When C₁₆H₁₆ClNO₃S (P2₁) is calculated with r2SCAN+rVV10, the unsigned quadrupole coupling constant (QCC) of S is 31.2 MHz, the frequency of the uppermost S NQR line is 17.3 MHz, the main component Vzz of the EFG tensor at Cl is 34.8 ×10²¹ V/m², the (Vxx − Vyy)/Vzz at the Cl site is 0.12, the unsigned quadrupole coupling constant (QCC) of Cl is 68.8 MHz and the frequency of the uppermost Cl NQR line is 34.5 MHz.